crystal	symmetry	case	functional	result	experiment
intermetallic Au2Cd3	R-3m, #166	-	GGA-PBEsol	lowest optical phonon at the zone centre (negative if imaginary) 28.34 cm⁻¹	-
rubidium iodide RbI	P63/mmc, #194	-	HSE	lattice constant a 5.141 Å; lattice constant c 9.027 Å; density 3.413 g/cm³; mean distance to the nearest neighbour 3.729 Å; mean distance from I to its 6 nearest neighbours 3.729 Å	RbI (cubic, Fm-3m): density = 3.55 g/cm³ (298 K)
intermetallic W5Mo4	I4/mmm, #139	-3% equibiaxial strain in (100)	PET-OMAD-S (machine-learned potential)	energy relative to the unstrained cell 42.13 meV/atom; mean in-plane stress, positive in tension -15.20 GPa	-
calcium magnesium selenide CaMg2Se3	P-3m1, #164	-	GGA-PBEsol	elastic constant C13 36.67 GPa; elastic constant C33 110.3 GPa; elastic constant C44 41.86 GPa; Poisson's ratio (Hill average) 0.236; longitudinal speed of sound in a polycrystal 5.216 km/s; transverse speed of sound in a polycrystal 3.067 km/s	-
mercury antimonide HgSb2	P-3m1, #164	-	GGA-PBEsol	density of states within about 0.4 eV of the Fermi level 0.351 states/eV per atom	-
intermetallic ScAu4In	Cmmm, #65	in the unit cell of YAu4In	r²SCAN	mean distance to the nearest neighbour 2.954 Å; mean distance from the Sc site to its 10 nearest neighbours 2.974 Å	-
scandium palladium arsenide ScPdAs	F-43m, #216	-	PET-OMat-S (machine-learned potential)	volume 19.3 Å³ per atom	-
ZrSSe	P3m1, #156	+3% equibiaxial strain in (0001)	PET-MAD-S 1.6+D3(BJ) (machine-learned potential)	volume 25.2 Å³ per atom	-
cubic perovskite SrSiO3	-	-	optPBE-vdW	calculated smallest direct gap 3.207 eV	-
LiLa2TaS4O2	P1	-	r²SCAN	static dielectric constant 23.7	-
intermetallic ScRhNiIn	F-43m, #216	-	GGA-PBEsol	bulk modulus 149 GPa	-
scandium gallium nitride Sc5GaN6	P2/m, #10	-	HSE12	calculated smallest direct gap 1.698 eV	-
RbSnTe2F	P21/m	-	r²SCAN	formation energy -1.27 eV per atom	-
ordered Ga2Se2.5S0.5	Cm, #8	-	HLE17	electron effective mass 0.34 electron masses	-
Rb2NaAgTiTe4	C222, #21	-	GGA-PBEsol	calculated smallest direct gap 0.843 eV	-
CsAg2Cl2I	P21/m, #11	-	r²SCAN	density 4.546 g/cm³; mean distance to the nearest neighbour 2.802 Å; lattice constant a 7.797 Å; lattice constant b 5.863 Å; lattice constant c 9.250 Å; β of the conventional cell 109.3 °	-